Simulation summary

Compound; Space group; System; Method; Remark; Electron band mass [m0]
Ag2AuGaF6; C2/m; -; r²SCAN+D3(BJ)-ATM; -; 0.92
CsKPdH2; I4mm; -; WC; -; 0.39
Mg6ZnHgSe6Te2; Cm; -; HSE06 hybrid DFT; -; 0.18
MgZn3Ge2Si2O12; P1; -; r2SCAN meta-GGA; -; 0.38
AgBi2O3F; P21/m; -; r²SCAN+D4; -; 0.79
ordered MoSe1.6Te0.4; Cm; -; DFT-LDA; doubtful; 0.62
AlMg2SbO6; R3; -; r2SCAN meta-GGA; -; 0.41
SnGeS2Se2; P21/m; sheet, 2 layers; HISS; doubtful; 0.30
RbSeS2; P1; -; r2SCAN meta-GGA; doubtful: it relaxed to a cell whose proportions differ from the given one's by over 8%; 0.73
Fr4HfTe4; I-42m; -; r2SCAN meta-GGA; doubtful; 0.99
In3GaSe3S; Pm; 2D sheet, 2L; r²SCAN+D3(BJ); -; 0.18
lithium niobate-type magnesium titanate; -; -; GGA-PBEsol; -; 1.82
dittmarite-type KH2MnPO5; -; -; PBEsol+U; not the ground state; 0.46
BiGaO3; Cm; -; HLE17; -; 0.47
CdZn3Se2Te2; R3m; -; vdW-DF3-opt1; -; 0.06
Au3TaSeS3; R3m; -; r2SCAN meta-GGA; -; 0.23
AgSeSTaO7; Ama2; -; rev-vdW-DF2; doubtful; 1.16
GeAsF5; P1; -; rev-vdW-DF2; -; 1.46
Lu2Sc2Cu4O4SeS3; I4mm; -; GGA-PBEsol; -; 0.31
Ga2Al3As4Sb; Imm2; -; HISS; doubtful; 0.16
In2TeSe; P63mc; sheet, 2 layers; DFT-LDA; -; 0.14
Mg2AgAlS4; I-42m; -; HSE06 hybrid DFT; -; 0.25
BaSr3Ni2H8; Amm2; -; GGA-PBEsol; -; 0.31
LiGeBiTe3; P3m1; -; DFT-LDA; -; 0.23